DFT results

Crystal & Symmetry & Method & Remark & Formation energy [eV/atom] \\
\hline
cubic Pb2CdTeO6 & Fm-3m & MACE-MPA-0 (machine-learned potential) & - & -1.2 \\
tetragonal TaTi2C3 & P4/nmm & r2SCAN & - & -1.0 \\
YCoIn2 & Cmcm & HSE06 & - & -0.2 \\
HfSiC2 & Cm & r2SCAN-L & doubtful: it includes the strain energy of another functional's geometry & -0.2 \\